DFT results

Compound & Space group & System & Theory & Remark & Result \\
\hline
FePdP & P4/nmm & - & PBEsol+DMFT & - & largest long-lived d-shell local moment in the paramagnetic state 0.433 Bohr magnetons; maximum instantaneous local moment of a d shell 1.701 Bohr magnetons; quasi-particle mass in units of the bare band mass 1.481 \\
ordered ZnS0.125Te0.875 & R3m & - & DFT-r2SCAN & - & calculated largest spacing between adjacent energy levels near the Fermi level 1.032 eV; calculated HOMO-LUMO energy gap ΔE_HL 1.032 eV \\
La4Ti2Zn2Bi3AsO4 & Fmm2 & - & DFT-PBEsol & - & E_form -1.74 eV per atom \\
intermetallic NbV5 & P-3m1 & - & DFT-r2SCAN & - & cell parameter a 4.307 Å; c-axis lattice parameter 5.266 Å; volumetric mass density 6.821 g/cm3; ⟨d_NN⟩ 2.556 Å; shortest nearest-neighbor distance 2.522 Å \\
intermetallic TaV2Mn3 & P4/mmm & (110)-oriented surface, thickness t = 8.2 Å & r²SCAN+rVV10 & doubtful: it includes the strain energy of another functional's geometry & specific surface energy 2.66 J m⁻² \\
Pd2As3N & P2_1 & - & DFT-r2SCAN & - & average N nearest-neighbor distance 1.837 Å; average As nearest-neighbor distance 2.171 Å \\
intermetallic Ti4AgZn & P4/mmm & (110)-oriented surface, thickness t = 8.3 Å & r²SCAN+SOC & - & average DOS within approximately ±0.2 eV of the Fermi level 1.416 states/eV per atom \\
LaCN2F & P21/m & (110) surface, 6.3 Å film & DFT-r2SCAN & doubtful: the cells may differ in a second way, such as a distortion that only some of them made, so their differences needn't come from the stated change & ionisation energy 5.59 eV \\
copper molybdenum selenide Cu2MoSe4 & I-42m & 2D sheet, 2 layers thick & DFT (LDA) & - & average electron effective mass 0.90 m_0 \\
MnNi2Zn & Fm-3m & (110) surface, 8.0 Å film & DFT-HSE06 & - & magnetization M 1.34 μB per atom \\
indium sulfide In3S4 & I4_1/amd & Zn_In center (6-fold site), 1 of 12 replaced & DFT-PBEsol & - & average DOS within approximately ±0.4 eV of the Fermi level 0.277 states/eV per atom \\
vanadium(II) oxide & P4/nmm & (001)-oriented surface, thickness t = 17.9 Å & WC & - & average DOS within approximately ±0.2 eV of the Fermi level 0.770 states/eV per atom \\
InAu2Sb & P-6m2 & (11-20) surface, 8.6 Å film & MS-B86bl & doubtful: it includes the strain energy of another functional's geometry & specific surface energy 0.63 J m⁻² \\
In8AlGaP6Sb4 & C2 & - & DFT-HSE06 & - & volumetric mass density 5.010 g/cm3; ⟨d_NN⟩ 2.599 Å; cell parameter a 6.065 Å; unit-cell parameter b 30.42 Å; c-axis lattice parameter 6.066 Å; interaxial angle β in the conventional cell 90.31 degrees \\
potassium cadmium bismuth chloride KCdBiCl6 & P312 & (11-20)-oriented surface, thickness t = 10.4 Å & DFT-HSE06 & - & calculated smallest direct gap 4.536 eV \\
Sc3As2Te & C2/m & - & r²SCAN+SOC & - & calculated energy gap 0.00 eV \\